* Nb3TeI7 (space group P3m1), +1.6% strain applied along the [11-20] axis: r2SCAN+D3(BJ) electron effective mass 0.95 m_0
* gallium vanadate (GaVO4) (space group Pnc2), at the lattice parameters of GaNbO4: mBEEF (remark: doubtful) electron effective mass 1.93 m_0
* HgSc4As4Se (space group R3m): r2SCAN electron effective mass 3.10 m_0
* CaLu2O4 (space group Fd-3m): r2SCAN electron effective mass 0.41 m_0